When HfScCo intermetallic (Ima2) is calculated with DFT (PBEsol), the density of electronic states g(E) within roughly 0.4 eV on either side of the Fermi level is 1.092 states/eV per atom and the highest Γ-point phonon frequency of the simulation cell is 245.8 cm-1.
We ran DFT (PBEsol) on La₂Lu₄CuAg intermetallic (I4mm) and found that its density of electronic states g(E) within roughly 0.4 eV on either side of the Fermi level is 1.285 states/eV per atom, its modulus of rigidity (Hill average) is 22.76 GPa, its Young's modulus (Voigt–Reuss–Hill average) is 59.29 GPa, its highest Γ-point phonon frequency of the simulation cell is 123.4 cm-1, its LaLu₂Cu–LaLu₂Ag mixing energy (P4mm endmembers as reference) is 10.99 meV per atom and its ν_H is 0.303.
We ran SG4 on Zr5ScRu2Pt4 (I4mm) and found that its density of electronic states g(E) within roughly 0.4 eV on either side of the Fermi level is 0.707 states/eV per atom and its Sc₃RuPt₂–Zr₃RuPt₂ mixing energy (P4/mmm endmembers as reference) is -1.945 meV per atom.
We ran r2SCAN meta-GGA on Sc₄HfZrCo₆ intermetallic (I4/mmm) and found that its density of electronic states g(E) within roughly 0.4 eV on either side of the Fermi level is 0.392 states/eV per atom, its spin polarisation in the vicinity of the Fermi level is 37.47 %, its highest Γ-point phonon frequency of the simulation cell is 292.3 cm-1, its maximum atom-resolved spin moment is 1.171 μ_B and its Sc₂ZrCo₃–Sc₂HfCo₃ mixing energy (P4/mmm endmembers as reference) is 0.445 meV per atom.